Calculated properties

crystal, symmetry, system, functional, remark, result
TiHf2S6, -, "two-dimensional (2D) nanosheet, in-plane εxx = εyy = -0.5%", vdW-DF, -, conduction band minimum below the vacuum level 5.66 eV
Co3In2Te2, R-3m, spins ferromagnetic, r2SCAN meta-GGA, doubtful, formation enthalpy 0.03 eV/atom
MoSSe, -, sheet, DFT (PBE), without LO-TO splitting, ω_max(Γ) 429 cm-1
Cu2Ni4Ca2P5, I4/mmm, -, DFT (PBE), -, highest spin moment of any atom 0.000 Bohr magnetons